Calculated properties

We ran r²SCAN on amorphous Hf0.53Al0.47O1.28N0.32 (remark: a learned potential made the glass) and found that its static dielectric constant is 16.0. We ran r²SCAN on amorphous Si0.77B0.23O0.85N0.69 (remark: a learned potential made the glass) and found that its static dielectric constant is 5.83. When amorphous Zr65Ta35 oxide is calculated with r²SCAN (remark: a learned potential made the glass), the static dielectric constant is 22.5. When amorphous Ge31S26As22Se21 is calculated with r²SCAN (remark: a learned potential made the glass), the static dielectric constant is 11.9. When amorphous GeO2-SiO2-TeO2 (27 mol% GeO2 and 23 mol% SiO2, balance TeO2) is calculated with r²SCAN (remark: a learned potential made the glass), the static dielectric constant is 11.7. When amorphous Al36Hf31Sr27Nb6 oxide is calculated with r²SCAN (remark: a learned potential made the glass), the static dielectric constant is 13.1. When amorphous Sb36Se36As28 is calculated with r²SCAN (remark: a learned potential made the glass), the static dielectric constant is 27.8. When amorphous SiO2-B2O3-MgO (24.2 mol% B2O3 and 13.7 mol% MgO, balance SiO2) is calculated with r²SCAN (remark: a learned potential made the glass), the static dielectric constant is 4.06. We ran r²SCAN on amorphous SnO2-ZnO-ZrO2 (30 mol% ZnO and 5 mol% ZrO2, balance SnO2) (remark: a learned potential made the glass) and found that its static dielectric constant is 14.2. When amorphous HfO2-Al2O3-ZrO2-BaO (17.4 mol% ZrO2, 8.7 mol% Al2O3 and 8.7 mol% BaO, balance HfO2) is calculated with r²SCAN (remark: a learned potential made the glass), the static dielectric constant is 16.9. We ran r²SCAN on amorphous Al2O3-doped HfO2 (7 mol% Al2O3) (remark: a learned potential made the glass) and found that its static dielectric constant is 17.0. We ran r²SCAN on amorphous Al0.7La0.3O0.88N0.41 (remark: a learned potential made the glass) and found that its static dielectric constant is 15.5.